DFT results

| Crystal | Symmetry | System | Theory | Remark | Result |
|---|---|---|---|---|---|
| ZnGeBr6 | - | 2D slab, keeping the CdGeBr6 lattice | r²SCAN | - | mean distance to the closest neighbouring atom 2.534 Å; thickness between the outermost atoms 2.883 Å; mean distance between the zinc site and the 6 closest atoms 2.655 Å |
| Au9InSn2 | P2 | +3.6% biaxial strain in the (001) plane, other dimensions held | r²SCAN | - | mean distance to the closest neighbouring atom 2.899 Å; minimum first-shell distance around In 2.926 Å; maximum distance from In to its first-shell neighbors 3.272 Å |
| Hg2PbSeTe2 | Imm2, #44 | keeping the PbCd2SeTe2 lattice | r²SCAN | - | mean distance to the closest neighbouring atom 2.817 Å; mean distance between the mercury site and the 4 closest atoms 2.810 Å |
| VWO5 | I4mm | on the lattice of ZrWO5 | DFT-LDA | - | mean distance to the closest neighbouring atom 1.892 Å; mean distance between the vanadium site and the 5 closest atoms 1.924 Å |
| W3Ti2CN4 | P3m1, #156 | -1.5% biaxial (0001) strain at constant perpendicular cell length | GGA-PBEsol | - | mean distance to the closest neighbouring atom 2.122 Å; minimum first-shell distance around Ti 2.097 Å; maximum distance from Ti to its first-shell neighbors 2.177 Å |
| ordered AlP0.6Sb0.4 | R3m, #160 | keeping the Al5P3As2 lattice | GGA-PBE | - | mean distance to the closest neighbouring atom 2.382 Å; mean distance between the antimony site and the 4 closest atoms 2.533 Å |
| Cu5Mg3 | C222, #21 | +2% strain along [001], no Poisson relaxation | GGA-PBEsol | - | mean distance to the closest neighbouring atom 2.632 Å; minimum first-shell distance around Mg 2.623 Å; maximum distance from Mg to its first-shell neighbors 2.827 Å |
| Pb3Na | P4/mmm, #123 | - | GGA-PBEsol | doubtful: the k-mesh, or the interpolation on it, may be too coarse | mean distance to the closest neighbouring atom 3.384 Å; a-axis lattice constant 4.785 Å; c 4.974 Å |